First-principles data

Sc7Rh2Se2 in Imm2; DFT (r2SCAN); formation enthalpy -1.09 eV per atom
orthorhombic BaNi2Al in Pmmn; DFT (r2SCAN); formation enthalpy -0.28 eV per atom